rhombohedral ScGaCO (space group R-3m) | r²SCAN-L (remark: doubtful: it includes the strain energy of another functional's geometry) | formation energy from the elements -1.53 eV atom⁻¹
orthorhombic Ca3SnF2 (space group Cmcm), (001) plane strained biaxially by +1.6% | r²SCAN (remark: without LO-TO splitting) | highest-frequency Γ mode without LO–TO splitting 407 cm⁻¹
WCuPtNi (space group I-4m2) | HSE06 | average volume per atom 13.1 Å^3/atom
trigonal CdHgZnSe3 (space group P3m1) | r²SCAN | average volume per atom 26.9 Å^3/atom
CaPd2Zn2 (space group I4/mmm) | PET-MAD-S 1.6 (machine-learned potential) | c44 24.20 GPa | Voigt-Reuss-Hill Poisson ratio ν_VRH 0.377 | longitudinal sound velocity vl (polycrystalline) 3.986 km s⁻¹ | transverse wave speed cT in a polycrystalline solid 1.773 km s⁻¹ | elastic-constant Debye temperature TD 224.2 K
monoclinic MgBeGe2As2P2 (space group C2) | optPBE-vdW | average volume per atom 21.7 Å^3/atom
TlCdInI2Br4 (space group C2) | r²SCAN | electron band mass 0.82 mₑ
orthorhombic LaSeO (space group Cmce) | r²SCAN+D3(BJ)-ATM | average volume per atom 20.8 Å^3/atom